Computed values

Calculations on Sn2PbCdS4 (Cmmm) with r²SCAN yield an average volume per atom of 23.9 Å^3/atom.
With HSE, we obtain for the lanthanum silver gold oxide La₂AgAuO₄ (P1̄) an average volume per atom of 18.3 Å^3/atom.
With r²SCAN, we obtain for Ir2Cu3Al3 (P3m1) (+0.5% biaxial strain in the (0001) plane) an average volume per atom of 14.4 Å^3/atom.
With HSE, we obtain for the magnesium cadmium mercury sulfide MgCdHg₄S₆ (Cm) (+0.8% uniaxial deformation along [100]) an average volume per atom of 25.4 Å^3/atom.